Calculated properties

compound & symmetry & case & method & remark & isotropic HFCC for ¹³C [MHz] & b(¹³C) (where A∥ = a + 2b) [MHz] \\
\hline
4H-silicon carbide & P6$_{3}$mc, #186 & Mg$_{\mathrm{Si}}$-Ga$_{\mathrm{Si}}$ associate, 4H polytype, charge 0, spin 3/2, on the hexagonal site of Si and the quasi-cubic site of Si, about Cs symmetry, nucleus: C with 2 Si at 1.82 Å, 1 Ga at 1.99 Å and 1 Mg at 2.08 Å, with the most spin & r2SCAN on HSE06 geometries & in a test radical the isotropic part was over 25% off the all-electron value & 27.1 & 15.9 \\
C & Fd-3m & Mg on C's site next to Si on C's site, charge +1, spin 1/2, about Cs symmetry, nucleus: C with 4 C at 1.52 to 1.55 Å, 2.34 Å from the atom with the most spin, mean of 2 alike & r2SCAN on HSE06 geometries & probably depends on the cell's size; in a test radical the isotropic part was over 25% off the all-electron value & 12.3 & 4.35 \\